First-principles data

Formula  Symmetry  Case  Method  Remark  Top optical phonon [cm⁻¹]
Sc3In2GaN6  P3m1  -  PET-MAD-S 1.6 (machine-learned potential)  without LO-TO splitting  667
AgAl5  Pmmm  -  DFT (r2SCAN)  without LO-TO splitting  325
Na2In2OSe3  C2  -  DFT (r2SCAN)  without LO-TO splitting  529
Mg5PdGa  P4/mmm  -  PET-MAD-S 1.6 (machine-learned potential)  without LO-TO splitting  292
MgMoTeO6  P312  cell parameters taken from MgMnTeO6  hybrid DFT (HSE06)  without LO-TO splitting  793
TiNi5  Cmmm  -2% uniaxial strain along [001]  hybrid DFT (HSE06)  without LO-TO splitting  280
CoPt2Ni  P2/m  under biaxial strain of +1.2% in the (001) plane  DFT (PBEsol)  without LO-TO splitting  246
LaOBr  P4/nmm  -  DFT (PBEsol)  without LO-TO splitting  445
Sb2S3  P2_1/c  under biaxial strain of -0.8% in the (010) plane  rVV10  without LO-TO splitting  320
Ba4SrAu2S7O  Cm  under biaxial strain of +1.5% in the (100) plane  DFT (r2SCAN)  without LO-TO splitting  482
GaAl3As3Sb  Cm  -  GFN1-xTB (tight binding)  without LO-TO splitting  360
AgPdH3  P6_3/mmc  cell parameters taken from KPdH3  hybrid DFT (HSE06)  without LO-TO splitting  1430
RbScO2  P63/mmc  at 4.5 GPa  hybrid DFT (HSE06)  without LO-TO splitting  631
HgBe3S3Se  R3m  +2% uniaxial strain along [11-20], other dimensions held  DFT (PBEsol)  without LO-TO splitting  631
PtNi  R-3m  -  DFT (r2SCAN)  without LO-TO splitting  232
CdZn3S3Se  Pmm2  -  PBEsol+D3(BJ)-ATM  without LO-TO splitting  325
Mo4Ni3  P6/mmm  -  EAM (force field)  without LO-TO splitting  361
Hf4PbGeAs6  I-42m  -  DFT (r2SCAN)  without LO-TO splitting  248
Cr3WSb8  P422  biaxially strained by -3.6% in the (110) plane, cell otherwise fixed  DFT (r2SCAN)  without LO-TO splitting  235
Ta2InC  P63/mmc  -  DFT (r2SCAN)  without LO-TO splitting  659
RbAuS2  Pmmm  -  DFT (PBEsol)  without LO-TO splitting  337
TiZn2Si  P4/mmm  +1% biaxial strain in the (001) plane  DFT (PBEsol)  without LO-TO splitting  326
WNi3  Pm-3n  -  DFT (PBEsol)  without LO-TO splitting  421
CsCl-type KH  Pm-3m  under biaxial strain of +2.4% in the (001) plane  DFT (r2SCAN)  without LO-TO splitting  389
Zn2Al2Se5  P-3m1  -  rVV10  without LO-TO splitting  440
NiCuAl2  Fm-3m  -  DFT (PBEsol)  without LO-TO splitting  318
BeCd4S2Se3  Imm2  -  DFT (r2SCAN)  without LO-TO splitting  476
Sr2GeSiN4  I-4  cell parameters taken from Ca2GeSiN4  DFT (PBEsol)  without LO-TO splitting  922
Sn2Zn2S3Se  P3m1  -  PET-OMat-S (machine-learned potential)  without LO-TO splitting  297
CaZr2TeO8  Cmmm  under biaxial strain of -3% in the (001) plane  HSEsol  without LO-TO splitting  887
CaF2-type NiSi2  -  -  GAM  without LO-TO splitting  383
GeC2N4  Pn-3m  -  DFT (r2SCAN)  without LO-TO splitting  2450